Relaxed structures from a DFT study of atomic H adsorbed on Si-terminated PtSi(011) (axes b < a < c) precovered with 11.4 F per nm²

They can include metastable forms and reference structures, such as a clean host or a free molecule. Learned potentials proposed many of the starting structures, and made any amorphous part.

A slab (F18Pt48Si48), relaxed in rev-vdW-DF2 with the first 48 atoms held:
114
Lattice="13.2958 0 0 -5.9615 11.8844 0 0 0 25" pbc="T T F"
Si 6.135 1.099 6
Si 12.101 1.52 6
Si 1.321 4.07 6
Si 7.286 4.491 6
Si -3.494 7.041 6
Si 2.472 7.462 6
Si 4.988 10.012 6
Si -2.342 10.433 6
Pt 3.877 0.831 6.859
Pt 8.06 2.352 6.859
Pt -0.938 3.802 6.859
Pt 3.245 5.323 6.859
Pt 7.544 6.773 6.859
Pt -1.569 8.294 6.859
Pt 2.729 9.744 6.859
Pt 6.912 11.265 6.859
Pt 10.164 0.376 7.21
Pt 1.167 1.826 7.21
Pt 5.35 3.347 7.21
Pt 9.648 4.797 7.21
Pt 0.535 6.318 7.21
Pt 4.834 7.768 7.21
Pt -4.279 9.289 7.21
Pt 0.019 10.739 7.21
Si 7.906 0.108 8.069
Si 10.422 2.658 8.069
Si 3.091 3.079 8.069
Si 5.607 5.629 8.069
Si -1.723 6.051 8.069
Si 0.793 8.601 8.069
Si 6.758 9.022 8.069
Si -4.021 11.572 8.069
Si 4.608 0.151 9.099
Si 7.124 2.701 9.099
Si -0.206 3.122 9.099
Si 2.31 5.672 9.099
Si 8.275 6.093 9.099
Si -2.505 8.643 9.099
Si 3.461 9.065 9.099
Si 5.977 11.615 9.099
Pt 0.567 0.984 9.958
Pt 4.866 2.433 9.958
Pt 9.049 3.955 9.958
Pt 0.051 5.405 9.958
Pt 4.234 6.926 9.958
Pt 8.533 8.376 9.958
Pt -0.58 9.897 9.958
Pt 3.719 11.347 9.958
Pt 2.168 3.429 10.235
Pt 6.354 4.942 10.212
Pt 1.519 7.874 10.247
Pt 5.77 9.363 10.243
Pt 11.194 1.975 10.33
Pt -2.667 6.441 10.316
Pt -3.288 10.877 10.302
Pt 6.975 0.508 10.35
Si -1.961 4.274 11.111
Si 4.13 4.594 11.117
Si 6.539 7.233 11.052
Si -0.7 7.609 11.13
Si 1.694 10.212 11.112
Si 7.749 10.598 11.136
Si 2.891 1.287 11.193
Si 8.988 1.614 11.21
Si 7.928 4.262 12.15
Si 0.826 4.502 12.181
Si 3.098 7.219 12.178
Si -1.587 10.289 12.217
Si 4.435 10.553 12.225
Si -0.488 1.272 12.323
Si 9.331 7.595 12.291
Si 5.466 1.677 12.431
Pt 1.524 2.367 12.869
Pt 5.647 3.974 12.883
Pt 9.94 5.263 12.943
Pt 0.748 6.743 12.941
Pt 5.2 8.241 12.998
Pt 10.279 0.913 13.109
Pt 7.364 6.503 13.101
Pt 2.584 9.383 13.069
Pt -3.951 9.896 13.073
Pt 6.632 10.902 13.141
Pt 7.796 2.12 13.221
Pt -1.154 3.547 13.191
Pt 3.097 5.044 13.176
Pt -1.661 8.116 13.218
Pt 0.536 11.348 13.162
Pt 3.644 0.43 13.272
Si 7.408 8.775 14.069
Si 9.202 3.663 14.534
Si -0.438 5.441 14.536
Si 4.554 6.472 14.486
Si -0.118 9.512 14.51
Si 8.441 0.089 14.617
F 11.564 0.03 14.841
Si -3.85 11.471 14.936
F 1.03 8.682 15.299
F 0.973 0.582 15.448
F 5.692 5.84 15.445
F -1.566 6.161 15.445
F 3.076 10.672 15.378
F 10.324 2.97 15.462
F 8.218 4.328 15.61
F 0.533 4.812 15.649
F 3.533 7.076 15.573
F 7.502 8.596 15.659
F -1.002 10.018 15.747
F 8.13 0.972 15.934
F 5.671 2.715 16.149
F 3.379 3.882 16.148
F -3.498 10.665 16.258
F 3.578 1.437 16.883
Si 4.298 2.841 16.902
F 4.523 3.308 18.382

A slab (F18Pt48Si48), relaxed in rev-vdW-DF2 with the first 48 atoms held:
114
Lattice="13.2958 0 0 -5.9615 11.8844 0 0 0 25" pbc="T T F"
Si 6.135 1.099 6
Si 12.101 1.52 6
Si 1.321 4.07 6
Si 7.286 4.491 6
Si -3.494 7.041 6
Si 2.472 7.462 6
Si 4.988 10.012 6
Si -2.342 10.433 6
Pt 3.877 0.831 6.859
Pt 8.06 2.352 6.859
Pt -0.938 3.802 6.859
Pt 3.245 5.323 6.859
Pt 7.544 6.773 6.859
Pt -1.569 8.294 6.859
Pt 2.729 9.744 6.859
Pt 6.912 11.265 6.859
Pt 10.164 0.376 7.21
Pt 1.167 1.826 7.21
Pt 5.35 3.347 7.21
Pt 9.648 4.797 7.21
Pt 0.535 6.318 7.21
Pt 4.834 7.768 7.21
Pt -4.279 9.289 7.21
Pt 0.019 10.739 7.21
Si 7.906 0.108 8.069
Si 10.422 2.658 8.069
Si 3.091 3.079 8.069
Si 5.607 5.629 8.069
Si -1.723 6.051 8.069
Si 0.793 8.601 8.069
Si 6.758 9.022 8.069
Si -4.021 11.572 8.069
Si 4.608 0.151 9.099
Si 7.124 2.701 9.099
Si -0.206 3.122 9.099
Si 2.31 5.672 9.099
Si 8.275 6.093 9.099
Si -2.505 8.643 9.099
Si 3.461 9.065 9.099
Si 5.977 11.615 9.099
Pt 0.567 0.984 9.958
Pt 4.866 2.433 9.958
Pt 9.049 3.955 9.958
Pt 0.051 5.405 9.958
Pt 4.234 6.926 9.958
Pt 8.533 8.376 9.958
Pt -0.58 9.897 9.958
Pt 3.719 11.347 9.958
Pt 6.939 0.466 10.182
Pt 2.124 3.418 10.238
Pt 6.365 4.912 10.241
Pt -2.689 6.381 10.171
Pt -3.269 10.852 10.25
Pt 11.174 2.009 10.339
Pt 5.813 9.37 10.264
Pt 1.522 7.925 10.359
Si 2.836 1.29 11.099
Si 8.886 1.663 11.123
Si 4.132 4.623 11.082
Si 6.512 7.238 11.112
Si -0.76 7.577 11.14
Si 1.708 10.227 11.121
Si -1.936 4.285 11.184
Si 7.842 10.556 11.2
Si 0.626 4.472 12.226
Si -1.597 10.147 12.243
Si 4.313 10.428 12.191
Si 5.504 1.719 12.32
Si 7.981 4.215 12.313
Si 3.233 7.146 12.31
Si 9.152 7.701 12.311
Si -0.508 1.257 12.364
Pt 9.953 5.41 12.796
Pt 0.362 11.334 12.793
Pt 10.292 0.848 12.958
Pt 2.857 4.885 12.978
Pt 6.468 10.877 13.035
Pt 3.651 0.368 13.054
Pt 7.763 2.062 13.114
Pt 1.629 2.293 13.091
Pt 5.536 4.05 13.12
Pt 7.321 6.346 13.078
Pt 0.759 6.834 13.088
Pt -1.851 8.024 13.108
Pt 5.281 8.245 13.114
Pt 2.408 9.346 13.224
Pt -4.181 10.036 13.254
Pt -1.305 3.441 13.354
Si 1.534 0.28 14.517
Si 3.693 3.005 14.465
Si 5.217 6.132 14.479
Si 3.069 11.336 14.476
Si -0.481 5.37 14.564
Si 7.198 9.028 14.561
F -2.849 8.967 14.81
Si 1.025 8.403 14.92
F 4.587 1.889 15.239
F 7.883 0.228 15.315
F 0.161 0.529 15.326
F 3.82 6.382 15.254
F 7.986 7.83 15.303
Si 10.838 2.866 15.402
F 9.283 3.296 15.392
F -1.599 6.19 15.378
F -0.159 9.306 15.485
F 3.981 10.699 15.623
F 0.551 4.853 15.664
F 2.542 0.188 15.768
F 3.151 3.778 15.763
F 6.154 5.945 15.776
F 6.728 9.844 15.858
F 10.84 1.363 15.952
F 1.624 7.72 16.221
F -1.828 3.701 16.609

A slab (F18Pt48Si48), relaxed in rev-vdW-DF2 with the first 48 atoms held:
114
Lattice="13.2958 0 0 -5.9615 11.8844 0 0 0 25" pbc="T T F"
Si 6.135 1.099 6
Si 12.101 1.52 6
Si 1.321 4.07 6
Si 7.286 4.491 6
Si -3.494 7.041 6
Si 2.472 7.462 6
Si 4.988 10.012 6
Si -2.342 10.433 6
Pt 3.877 0.831 6.859
Pt 8.06 2.352 6.859
Pt -0.938 3.802 6.859
Pt 3.245 5.323 6.859
Pt 7.544 6.773 6.859
Pt -1.569 8.294 6.859
Pt 2.729 9.744 6.859
Pt 6.912 11.265 6.859
Pt 10.164 0.376 7.21
Pt 1.167 1.826 7.21
Pt 5.35 3.347 7.21
Pt 9.648 4.797 7.21
Pt 0.535 6.318 7.21
Pt 4.834 7.768 7.21
Pt -4.279 9.289 7.21
Pt 0.019 10.739 7.21
Si 7.906 0.108 8.069
Si 10.422 2.658 8.069
Si 3.091 3.079 8.069
Si 5.607 5.629 8.069
Si -1.723 6.051 8.069
Si 0.793 8.601 8.069
Si 6.758 9.022 8.069
Si -4.021 11.572 8.069
Si 4.608 0.151 9.099
Si 7.124 2.701 9.099
Si -0.206 3.122 9.099
Si 2.31 5.672 9.099
Si 8.275 6.093 9.099
Si -2.505 8.643 9.099
Si 3.461 9.065 9.099
Si 5.977 11.615 9.099
Pt 0.567 0.984 9.958
Pt 4.866 2.433 9.958
Pt 9.049 3.955 9.958
Pt 0.051 5.405 9.958
Pt 4.234 6.926 9.958
Pt 8.533 8.376 9.958
Pt -0.58 9.897 9.958
Pt 3.719 11.347 9.958
Pt 11.151 1.944 10.202
Pt 2.15 3.446 10.225
Pt 6.358 4.939 10.198
Pt 1.524 7.866 10.242
Pt 5.769 9.358 10.242
Pt -2.65 6.439 10.328
Pt -3.292 10.874 10.297
Pt 6.997 0.525 10.368
Si 6.527 7.224 11.04
Si -1.987 4.249 11.082
Si 4.118 4.608 11.129
Si -0.677 7.6 11.135
Si 1.69 10.207 11.102
Si 7.747 10.582 11.114
Si 2.918 1.288 11.163
Si 9.06 1.522 11.305
Si 8.058 4.3 12.19
Si 3.039 7.233 12.199
Si -1.587 10.245 12.201
Si 4.458 10.561 12.206
Si -0.135 1.239 12.349
Si 0.664 4.479 12.298
Si 9.278 7.609 12.289
Si 5.499 1.689 12.421
Pt 5.69 3.99 12.832
Pt 1.803 2.466 12.902
Pt -1.273 3.191 12.981
Pt 0.68 6.704 12.994
Pt 5.186 8.262 12.988
Pt 7.34 6.477 13.078
Pt 2.596 9.43 13.075
Pt -3.964 9.907 13.078
Pt 6.656 10.939 13.128
Pt 7.832 2.15 13.24
Pt 3.083 5.066 13.196
Pt 10.145 5.416 13.153
Pt -1.739 8.053 13.195
Pt 0.527 11.347 13.154
Pt 3.693 0.4 13.253
Pt 10.22 0.8 13.289
Si 7.386 8.764 14.048
Si 9.237 3.718 14.544
Si -1.149 5.915 14.538
Si 4.486 6.537 14.493
Si -0.204 9.505 14.465
Si 8.318 0.052 14.685
Si -3.839 11.51 14.916
F 5.602 11.83 14.887
F 0.961 8.667 15.22
F -0.54 4.6 15.28
F 0.995 0.653 15.396
F 5.606 5.856 15.436
F 10.291 2.936 15.476
F 2.954 10.665 15.489
F 8.227 4.378 15.601
F 3.482 7.154 15.585
F 7.487 8.581 15.636
F -1.064 10.017 15.711
F -1.428 6.798 15.865
F 7.929 0.965 15.958
F 5.559 2.846 16.066
F 3.221 3.918 16.125
F -3.525 10.73 16.263
F 3.549 1.5 16.902
Si 4.21 2.931 16.868
F 4.465 3.443 18.326

A slab (F18Pt48Si48), relaxed in rev-vdW-DF2 with the first 48 atoms held:
114
Lattice="13.2958 0 0 -5.9615 11.8844 0 0 0 25" pbc="T T F"
Si 6.135 1.099 6
Si 12.101 1.52 6
Si 1.321 4.07 6
Si 7.286 4.491 6
Si -3.494 7.041 6
Si 2.472 7.462 6
Si 4.988 10.012 6
Si -2.342 10.433 6
Pt 3.877 0.831 6.859
Pt 8.06 2.352 6.859
Pt -0.938 3.802 6.859
Pt 3.245 5.323 6.859
Pt 7.544 6.773 6.859
Pt -1.569 8.294 6.859
Pt 2.729 9.744 6.859
Pt 6.912 11.265 6.859
Pt 10.164 0.376 7.21
Pt 1.167 1.826 7.21
Pt 5.35 3.347 7.21
Pt 9.648 4.797 7.21
Pt 0.535 6.318 7.21
Pt 4.834 7.768 7.21
Pt -4.279 9.289 7.21
Pt 0.019 10.739 7.21
Si 7.906 0.108 8.069
Si 10.422 2.658 8.069
Si 3.091 3.079 8.069
Si 5.607 5.629 8.069
Si -1.723 6.051 8.069
Si 0.793 8.601 8.069
Si 6.758 9.022 8.069
Si -4.021 11.572 8.069
Si 4.608 0.151 9.099
Si 7.124 2.701 9.099
Si -0.206 3.122 9.099
Si 2.31 5.672 9.099
Si 8.275 6.093 9.099
Si -2.505 8.643 9.099
Si 3.461 9.065 9.099
Si 5.977 11.615 9.099
Pt 0.567 0.984 9.958
Pt 4.866 2.433 9.958
Pt 9.049 3.955 9.958
Pt 0.051 5.405 9.958
Pt 4.234 6.926 9.958
Pt 8.533 8.376 9.958
Pt -0.58 9.897 9.958
Pt 3.719 11.347 9.958
Pt 6.926 0.454 10.239
Pt 6.328 4.903 10.221
Pt -2.669 6.397 10.203
Pt 1.539 7.936 10.225
Pt 2.161 3.477 10.348
Pt 5.82 9.354 10.286
Pt -3.281 10.854 10.268
Pt 11.157 2.005 10.367
Si 2.889 1.308 11.102
Si 8.872 1.688 11.111
Si 6.509 7.2 11.114
Si 1.726 10.213 11.085
Si -1.885 4.297 11.242
Si 4.131 4.636 11.209
Si -0.694 7.529 11.152
Si 7.83 10.543 11.191
Si 5.644 1.603 12.229
Si 8.086 4.322 12.248
Si 3.263 7.139 12.233
Si -1.738 10.157 12.225
Si 4.383 10.472 12.16
Si -0.474 1.281 12.312
Si 9.185 7.688 12.285
Si 0.66 4.647 12.403
Pt 10.03 5.476 12.832
Pt 5.704 3.917 12.864
Pt 0.981 6.983 12.919
Pt 0.324 11.14 12.869
Pt 3.741 0.459 13.084
Pt 10.387 0.93 13.086
Pt 7.876 2.147 13.115
Pt 1.606 2.357 13.056
Pt 7.32 6.445 13.117
Pt 6.507 10.91 13.061
Pt -1.713 7.989 13.169
Pt 5.208 8.269 13.172
Pt 2.5 9.398 13.19
Pt -4.183 10.02 13.24
Pt 3.06 4.952 13.332
Pt -1.219 3.457 13.454
Si 0.274 9.013 14.148
Si 1.548 0.298 14.458
Si 3.197 11.311 14.503
Si 4.414 6.5 14.613
Si 7.15 9.014 14.596
F 6.573 2.975 14.709
F -2.871 8.959 14.801
Si 10.634 2.33 15.001
Si 2.752 3.305 14.992
F 7.98 0.129 15.344
F 7.862 7.742 15.321
F 0.235 0.532 15.364
Si -1.075 4.863 15.384
F 5.602 5.794 15.442
F -2.177 6.032 15.451
F 4.029 2.59 15.605
F 9.423 3.194 15.582
F 0.308 5.644 15.556
F 4.119 10.674 15.64
F 2.641 0.213 15.656
F 0.111 9.133 15.729
F 3.492 7.146 15.753
F 6.807 9.85 15.918
F 11.112 1.457 16.236
F 1.753 3.432 16.226
F -1.262 4.051 16.745

A slab (F18HPt48Si48), relaxed in rev-vdW-DF2 with the first 48 atoms held:
115
Lattice="13.2958 0 0 -5.9615 11.8844 0 0 0 25" pbc="T T F"
Si 6.135 1.099 6
Si 12.101 1.52 6
Si 1.321 4.07 6
Si 7.286 4.491 6
Si -3.494 7.041 6
Si 2.472 7.462 6
Si 4.988 10.012 6
Si -2.342 10.433 6
Pt 3.877 0.831 6.859
Pt 8.06 2.352 6.859
Pt -0.938 3.802 6.859
Pt 3.245 5.323 6.859
Pt 7.544 6.773 6.859
Pt -1.569 8.294 6.859
Pt 2.729 9.744 6.859
Pt 6.912 11.265 6.859
Pt 10.164 0.376 7.21
Pt 1.167 1.826 7.21
Pt 5.35 3.347 7.21
Pt 9.648 4.797 7.21
Pt 0.535 6.318 7.21
Pt 4.834 7.768 7.21
Pt -4.279 9.289 7.21
Pt 0.019 10.739 7.21
Si 7.906 0.108 8.069
Si 10.422 2.658 8.069
Si 3.091 3.079 8.069
Si 5.607 5.629 8.069
Si -1.723 6.051 8.069
Si 0.793 8.601 8.069
Si 6.758 9.022 8.069
Si -4.021 11.572 8.069
Si 4.608 0.151 9.099
Si 7.124 2.701 9.099
Si -0.206 3.122 9.099
Si 2.31 5.672 9.099
Si 8.275 6.093 9.099
Si -2.505 8.643 9.099
Si 3.461 9.065 9.099
Si 5.977 11.615 9.099
Pt 0.567 0.984 9.958
Pt 4.866 2.433 9.958
Pt 9.049 3.955 9.958
Pt 0.051 5.405 9.958
Pt 4.234 6.926 9.958
Pt 8.533 8.376 9.958
Pt -0.58 9.897 9.958
Pt 3.719 11.347 9.958
Pt 6.919 0.48 10.17
Pt 11.177 1.954 10.235
Pt 2.116 3.41 10.183
Pt 6.325 4.882 10.243
Pt -2.684 6.395 10.288
Pt 1.535 7.93 10.311
Pt 5.84 9.352 10.309
Pt -3.289 10.845 10.262
Si 2.941 1.252 11.002
Si 8.892 1.637 11.024
Si -1.963 4.213 11.102
Si 4.08 4.598 11.081
Si 6.571 7.176 11.098
Si -0.78 7.752 11.088
Si 1.709 10.238 11.13
Si 7.776 10.656 11.131
Si 7.808 4.261 12.155
Si 0.618 4.452 12.178
Si 3.167 7.118 12.249
Si 4.339 10.312 12.16
Si 9.161 7.639 12.286
Pt 1.47 2.209 12.743
Pt 0.147 11.285 12.675
Pt 5.526 3.578 12.795
Pt 10.243 0.658 12.93
Pt 0.702 6.79 12.911
Pt 5.183 8.159 12.927
Pt 2.805 4.883 13.013
Pt 9.908 5.263 13.021
Pt 3.59 0.449 13.144
Pt 7.354 6.443 13.137
Pt -1.902 7.856 13.133
Pt 7.923 2.087 13.159
Pt -1.213 3.292 13.207
Pt 6.649 10.932 13.157
Pt 2.361 9.28 13.256
Pt -3.893 9.86 13.275
Si -1.488 10.086 13.826
Si 5.738 1.409 13.886
Si 1.312 0.15 14.013
Si 3.474 2.801 13.975
Si -1.179 5.649 13.997
Si 12.07 1.177 14.264
Si 3.114 11.154 14.532
Si 9.044 3.685 14.588
H -0.857 3.118 14.797
Si 1.403 7.889 14.946
Si 5.308 7.155 15.08
F 4.561 5.741 15.193
F -1.288 10.228 15.41
F 8.028 0.025 15.48
F 5.709 1.375 15.488
F 7.891 4.317 15.505
Si -4.352 9.164 15.487
F 1.369 0.406 15.601
F 3.333 2.803 15.567
F -1.016 5.625 15.593
F 4.225 10.674 15.584
F 9.979 2.985 15.685
F 6.77 6.765 15.65
F 9.333 7.63 15.703
F 12.047 0.989 15.847
F 2.262 6.856 15.805
F 7.382 9.349 15.783
F 0.297 8.347 15.988
F 4.692 8.098 16.196
F -3.619 9.945 16.651

A slab (F18HPt48Si48), relaxed in rev-vdW-DF2 with the first 48 atoms held:
115
Lattice="13.2958 0 0 -5.9615 11.8844 0 0 0 25" pbc="T T F"
Si 6.135 1.099 6
Si 12.101 1.52 6
Si 1.321 4.07 6
Si 7.286 4.491 6
Si -3.494 7.041 6
Si 2.472 7.462 6
Si 4.988 10.012 6
Si -2.342 10.433 6
Pt 3.877 0.831 6.859
Pt 8.06 2.352 6.859
Pt -0.938 3.802 6.859
Pt 3.245 5.323 6.859
Pt 7.544 6.773 6.859
Pt -1.569 8.294 6.859
Pt 2.729 9.744 6.859
Pt 6.912 11.265 6.859
Pt 10.164 0.376 7.21
Pt 1.167 1.826 7.21
Pt 5.35 3.347 7.21
Pt 9.648 4.797 7.21
Pt 0.535 6.318 7.21
Pt 4.834 7.768 7.21
Pt -4.279 9.289 7.21
Pt 0.019 10.739 7.21
Si 7.906 0.108 8.069
Si 10.422 2.658 8.069
Si 3.091 3.079 8.069
Si 5.607 5.629 8.069
Si -1.723 6.051 8.069
Si 0.793 8.601 8.069
Si 6.758 9.022 8.069
Si -4.021 11.572 8.069
Si 4.608 0.151 9.099
Si 7.124 2.701 9.099
Si -0.206 3.122 9.099
Si 2.31 5.672 9.099
Si 8.275 6.093 9.099
Si -2.505 8.643 9.099
Si 3.461 9.065 9.099
Si 5.977 11.615 9.099
Pt 0.567 0.984 9.958
Pt 4.866 2.433 9.958
Pt 9.049 3.955 9.958
Pt 0.051 5.405 9.958
Pt 4.234 6.926 9.958
Pt 8.533 8.376 9.958
Pt -0.58 9.897 9.958
Pt 3.719 11.347 9.958
Pt 6.978 0.442 10.222
Pt 2.088 3.425 10.161
Pt -2.674 6.362 10.206
Pt 5.792 9.401 10.196
Pt 11.193 1.943 10.264
Pt 1.576 7.888 10.313
Pt 6.303 4.982 10.369
Pt -3.289 10.9 10.386
Si 2.822 1.331 11.127
Si 8.976 1.608 11.065
Si -1.814 4.219 11.089
Si 3.986 4.643 11.081
Si -0.698 7.591 11.056
Si 7.688 10.709 11.106
Si 6.473 7.302 11.168
Si 1.802 10.183 11.205
Si 5.424 1.488 12.142
Si 7.882 4.152 12.193
Si 9.091 7.446 12.163
Si -1.662 10.056 12.279
Si 2.962 7.27 12.396
Si 4.171 10.593 12.392
Pt 1.155 2.232 12.662
Pt 9.933 5.247 12.843
Pt 0.678 6.535 12.834
Pt 4.986 8.356 12.782
Pt 0.315 11.236 12.766
Pt 7.772 1.911 13.015
Pt 5.522 3.769 13.043
Pt -1.963 7.799 12.989
Pt -4.144 9.724 13.026
Pt 6.541 10.851 13.069
Pt 3.475 0.391 13.228
Pt 3.114 5.069 13.17
Pt 7.172 6.352 13.241
Pt 10.459 0.928 13.327
Pt -1.318 3.376 13.257
Pt 2.354 9.335 13.455
Si 0.918 4.301 13.765
Si -0.455 1.126 13.946
Si 9.627 3.127 14.02
H 0.867 10.125 14.043
Si -1.29 5.759 14.083
Si 4.368 2.193 14.52
Si 7.877 8.274 14.5
Si 5.977 5.22 14.939
Si -3.226 10.848 14.976
F 1.009 4.231 15.37
F 6.753 8.972 15.41
Si 9.918 0.178 15.49
F -0.211 1.139 15.529
F 5.497 1.602 15.502
F 3.355 2.92 15.522
F 9.317 3.414 15.56
F 8.924 7.739 15.599
Si 1.809 8.371 15.585
F 8.334 0.09 15.668
F -1.375 5.734 15.674
F 4.761 5.915 15.695
F -2.124 9.973 15.724
F 2.289 6.863 15.82
F 0.225 8.332 15.82
F 4.587 10.631 15.772
F 6.737 4.425 16.088
F -4.272 11.217 16.112
F 10.447 1.131 16.639
F 2.401 9.215 16.798

A slab (F18HPt48Si48), relaxed in rev-vdW-DF2 with the first 48 atoms held:
115
Lattice="13.2958 0 0 -5.9615 11.8844 0 0 0 25" pbc="T T F"
Si 6.135 1.099 6
Si 12.101 1.52 6
Si 1.321 4.07 6
Si 7.286 4.491 6
Si -3.494 7.041 6
Si 2.472 7.462 6
Si 4.988 10.012 6
Si -2.342 10.433 6
Pt 3.877 0.831 6.859
Pt 8.06 2.352 6.859
Pt -0.938 3.802 6.859
Pt 3.245 5.323 6.859
Pt 7.544 6.773 6.859
Pt -1.569 8.294 6.859
Pt 2.729 9.744 6.859
Pt 6.912 11.265 6.859
Pt 10.164 0.376 7.21
Pt 1.167 1.826 7.21
Pt 5.35 3.347 7.21
Pt 9.648 4.797 7.21
Pt 0.535 6.318 7.21
Pt 4.834 7.768 7.21
Pt -4.279 9.289 7.21
Pt 0.019 10.739 7.21
Si 7.906 0.108 8.069
Si 10.422 2.658 8.069
Si 3.091 3.079 8.069
Si 5.607 5.629 8.069
Si -1.723 6.051 8.069
Si 0.793 8.601 8.069
Si 6.758 9.022 8.069
Si -4.021 11.572 8.069
Si 4.608 0.151 9.099
Si 7.124 2.701 9.099
Si -0.206 3.122 9.099
Si 2.31 5.672 9.099
Si 8.275 6.093 9.099
Si -2.505 8.643 9.099
Si 3.461 9.065 9.099
Si 5.977 11.615 9.099
Pt 0.567 0.984 9.958
Pt 4.866 2.433 9.958
Pt 9.049 3.955 9.958
Pt 0.051 5.405 9.958
Pt 4.234 6.926 9.958
Pt 8.533 8.376 9.958
Pt -0.58 9.897 9.958
Pt 3.719 11.347 9.958
Pt 6.974 0.454 10.221
Pt 2.113 3.401 10.194
Pt -2.68 6.387 10.209
Pt 11.192 1.941 10.274
Pt 6.335 4.985 10.338
Pt 1.557 7.917 10.33
Pt 5.775 9.409 10.279
Pt -3.279 10.911 10.363
Si 8.971 1.609 11.087
Si -1.92 4.226 11.075
Si 4.068 4.612 11.093
Si 6.467 7.308 11.136
Si -0.735 7.619 11.092
Si 7.698 10.717 11.11
Si 2.861 1.311 11.155
Si 1.815 10.211 11.221
Si 5.471 1.625 12.228
Si 0.674 4.441 12.154
Si 9.266 7.525 12.164
Si 7.836 4.187 12.253
Si 2.989 7.176 12.33
Si -1.615 10.173 12.28
Si 4.252 10.54 12.411
Pt 1.255 2.205 12.701
Pt 9.899 5.233 12.729
Pt 0.365 11.314 12.808
Pt 0.625 6.697 12.925
Pt 2.865 4.918 13.024
Pt 5.024 8.12 13.026
Pt -4.056 9.836 13.02
Pt 7.825 1.962 13.059
Pt 5.519 3.97 13.136
Pt -1.84 7.981 13.082
Pt 6.566 10.87 13.083
Pt -1.258 3.388 13.238
Pt 7.278 6.461 13.157
Pt 3.545 0.499 13.301
Pt 10.511 0.946 13.334
Pt 2.425 9.286 13.435
Si -0.39 1.157 14.005
Si 9.711 3.206 14.038
H 0.955 10.094 14.003
Si 7.935 8.435 14.434
Si 4.266 2.431 14.547
Si -0.518 5.343 14.515
Si 5.173 6.057 14.532
Si -3.103 10.894 15.01
F 3.759 5.908 15.321
F 3.079 3.127 15.379
F -1.7 6.026 15.363
F 6.814 9.086 15.387
Si 9.879 0.326 15.498
F 8.937 7.772 15.506
F -0.174 1.084 15.591
F 9.338 3.497 15.567
F 0.447 4.695 15.61
F 8.294 0.437 15.664
F 5.297 1.945 15.677
Si 2.143 8.639 15.734
F -1.995 9.964 15.695
F 6.122 6.191 15.833
F 4.359 10.722 15.845
F 1.143 7.402 15.962
F -4.134 11.195 16.179
F 3.486 8.262 16.501
F 10.514 1.239 16.626
F 1.484 9.831 16.565

A slab (F18Pt48Si48), relaxed in rev-vdW-DF2 with the first 48 atoms held:
114
Lattice="13.2958 0 0 -5.9615 11.8844 0 0 0 25" pbc="T T F"
Si 6.135 1.099 6
Si 12.101 1.52 6
Si 1.321 4.07 6
Si 7.286 4.491 6
Si -3.494 7.041 6
Si 2.472 7.462 6
Si 4.988 10.012 6
Si -2.342 10.433 6
Pt 3.877 0.831 6.859
Pt 8.06 2.352 6.859
Pt -0.938 3.802 6.859
Pt 3.245 5.323 6.859
Pt 7.544 6.773 6.859
Pt -1.569 8.294 6.859
Pt 2.729 9.744 6.859
Pt 6.912 11.265 6.859
Pt 10.164 0.376 7.21
Pt 1.167 1.826 7.21
Pt 5.35 3.347 7.21
Pt 9.648 4.797 7.21
Pt 0.535 6.318 7.21
Pt 4.834 7.768 7.21
Pt -4.279 9.289 7.21
Pt 0.019 10.739 7.21
Si 7.906 0.108 8.069
Si 10.422 2.658 8.069
Si 3.091 3.079 8.069
Si 5.607 5.629 8.069
Si -1.723 6.051 8.069
Si 0.793 8.601 8.069
Si 6.758 9.022 8.069
Si -4.021 11.572 8.069
Si 4.608 0.151 9.099
Si 7.124 2.701 9.099
Si -0.206 3.122 9.099
Si 2.31 5.672 9.099
Si 8.275 6.093 9.099
Si -2.505 8.643 9.099
Si 3.461 9.065 9.099
Si 5.977 11.615 9.099
Pt 0.567 0.984 9.958
Pt 4.866 2.433 9.958
Pt 9.049 3.955 9.958
Pt 0.051 5.405 9.958
Pt 4.234 6.926 9.958
Pt 8.533 8.376 9.958
Pt -0.58 9.897 9.958
Pt 3.719 11.347 9.958
Pt 6.93 0.483 10.17
Pt 11.174 1.938 10.204
Pt 2.106 3.39 10.219
Pt 6.325 4.879 10.245
Pt -2.701 6.415 10.279
Pt 1.539 7.928 10.304
Pt 5.843 9.36 10.318
Pt -3.285 10.845 10.27
Si 2.907 1.257 11.025
Si -1.981 4.235 11.004
Si 8.916 1.61 11.056
Si 4.083 4.588 11.084
Si 6.569 7.177 11.104
Si -0.769 7.751 11.094
Si 1.724 10.233 11.143
Si 7.779 10.656 11.128
Si 7.794 4.263 12.171
Si 0.683 4.465 12.175
Si 4.359 10.367 12.175
Si 3.188 7.128 12.254
Si 9.209 7.599 12.256
Pt 0.131 11.288 12.648
Pt 5.531 3.549 12.806
Pt 1.383 2.172 12.907
Pt 0.752 6.806 12.91
Pt 5.201 8.17 12.937
Pt 10.34 0.712 12.973
Pt -1.195 3.312 13.008
Pt 2.849 4.88 13.039
Pt 9.938 5.233 12.974
Pt 3.582 0.464 13.143
Pt 7.386 6.453 13.136
Pt 7.965 2.092 13.18
Pt -1.858 7.827 13.155
Pt 6.69 10.859 13.167
Pt 2.405 9.315 13.282
Pt -3.858 9.795 13.277
Si -1.467 10.078 13.821
Si 5.77 1.39 13.886
Si -1.125 5.582 13.935
Si 3.472 2.79 14.014
Si 1.381 0.037 14.095
Si 12.364 1.234 14.107
Si 9.157 3.663 14.575
Si 3.213 11.187 14.555
Si 1.415 7.92 14.954
Si 5.308 7.147 15.078
F 4.518 5.756 15.197
F -1.266 10.27 15.399
F 8.113 0.05 15.496
F 5.742 1.33 15.486
F 8.036 4.277 15.541
F -0.938 5.445 15.52
Si -4.295 9.031 15.477
F 3.386 2.773 15.608
F 10.176 3.004 15.615
F 6.761 6.688 15.624
F 9.337 7.476 15.632
F 4.332 10.716 15.601
F 1.483 0.198 15.688
F 12.338 1.211 15.706
F 2.28 6.919 15.843
F 7.451 9.257 15.803
F 0.262 8.337 15.963
F 4.746 8.104 16.209
F -3.512 9.723 16.662
